Computed values

Crystal & Symmetry & Theory & Result \\
\hline
Rb2NaMnO4 & P21/m & r2SCAN+U & nearest neighbours (Mn–O) 1.68 Å; nearest neighbours (Na–O) 2.26 Å; nearest neighbours (Rb–O) 2.81 Å \\
triclinic C$_{17}$H$_{11}$BCl$_{2}$F$_{2}$N$_{2}$O$_{2}$ & P$\bar{1}$ & r2SCAN+rVV10 & nearest neighbours (C–H) 1.08 Å; nearest neighbours (C–O) 1.21 Å; nearest neighbours (C–N) 1.34 Å; nearest neighbours (B–F) 1.37 Å; nearest neighbours (C–C) 1.38 Å; nearest neighbours (C–Cl) 1.69 Å \\
monoclinic CrZnCsTe$_{3}$ & P2$_{1}$/m & r2SCAN+rVV10 & nearest neighbours (Zn–Te) 2.58 Å; nearest neighbours (Cr–Te) 2.71 Å; nearest neighbours (Cs–Te) 3.77 Å \\
orthorhombic FeCuPb$_{2}$Sr$_{2}$O$_{6}$ & Pmc2$_{1}$ & r2SCAN+U & nearest neighbours (Cu–O) 1.84 Å; nearest neighbours (Fe–O) 1.94 Å; nearest neighbours (Pb–O) 2.16 Å; nearest neighbours (Sr–O) 2.61 Å \\
C8H22I4N2Pb & P21/c & r2SCAN+rVV10 & nearest neighbours (N–H) 1.03 Å; nearest neighbours (H–C) 1.09 Å; nearest neighbours (H–I) 2.56 Å; nearest neighbours (Pb–I) 3.19 Å \\
monoclinic C$_{4}$H$_{4}$Cl$_{6}$Ga$_{2}$N$_{2}$ & P2$_{1}$/c & r2SCAN+rVV10 & nearest neighbours (C–H) 1.08 Å; nearest neighbours (C–N) 1.34 Å; nearest neighbours (Ga–N) 2.04 Å; nearest neighbours (Ga–Cl) 2.14 Å \\
tetragonal Ga$_{5}$CuCa & P4/mmm & r2SCAN & nearest neighbours (Cu–Ga) 2.54 Å; nearest neighbours (Ga–Ga) 2.67 Å; nearest neighbours (Ca–Ga) 2.97 Å \\
monoclinic SnBi$_{2}$Cs$_{2}$S$_{6}$ & C2/m & r2SCAN+rVV10 & nearest neighbours (Sn–S) 2.58 Å; nearest neighbours (Bi–S) 2.82 Å; nearest neighbours (Cs–S) 3.45 Å \\
monoclinic InNb$_{2}$Ta$_{2}$ & C2/m & r2SCAN & nearest neighbours (Ta–Nb) 2.72 Å; nearest neighbours (In–In) 2.89 Å \\
La2Pt15Ag2 & R-3m & r2SCAN & nearest neighbours (Ag–Ag) 2.65 Å; nearest neighbours (Pt–Pt) 2.67 Å; nearest neighbours (La–Pt) 3.21 Å \\
monoclinic PaK$_{3}$F$_{7}$ & Cm & r2SCAN & nearest neighbours (Pa–F) 2.24 Å; nearest neighbours (K–F) 2.60 Å \\
Sr4Ti3NbO12 & Im-3m & r2SCAN+U & nearest neighbours (Ti–O) 1.97 Å; nearest neighbours (Nb–O) 1.98 Å; nearest neighbours (Sr–O) 2.79 Å \\